[DFT-PBE] Sc2GaInN4 in P-42m: compression modulus = 139 GPa
[DFT-PBEsol] Ag2CeGe2 in I4/mmm (remark: doubtful): electronic DOS in a window of about ±0.2 eV centered on the Fermi energy = 1.535 states/eV per atom, near-EF spin polarization = 78.87 %
[SevenNet-l3i5 (machine-learned potential)] FeMnGd2Si2 in P-4m2: lowest optical phonon frequency at Γ (imaginary shown as negative) = 98.50 cm-1
[RPBE] Ag2Ba2CSe in P-6m2, at 0.5 GPa: computed energy gap = 0.0 eV